Ga$_2$SeS (P2$_1$/m) / MACE-MPA-0+D3(BJ) (machine-learned potential) / relative energy vs. P2/m ordering: -3.913 meV/atom
La$_4$PtSeS$_2$ (Imma), Imma order with 62% unlike pairs / HISS+SOC (remark: doubtful: it includes the strain energy of another functional's geometry) / relative energy vs. P2/m ordering: 7.231 meV/atom